Rb2PdH4 (100) surface [I4/mmm], 15.0 Å thick
functional: HSE
E_surf: 0.22 J/m²

Pt3In8Ga [Pm-3m]
functional: MACE-MPA-0 (machine-learned potential)
ΔEf: -0.37 eV/atom

Zn5SSe2Te2 [I-4m2], (100) surface, 6.1 Å film
functional: HSE
mean nearest-neighbor separation: 2.448 Å
slab thickness between the outermost nuclei: 4.696 Å
minimum interatomic distance: 2.315 Å

SrMgH4 [Cmc21]
functional: M06-SX
computed largest spacing between adjacent energy levels near the Fermi level: 3.889 eV
computed E_LUMO − E_HOMO: 3.889 eV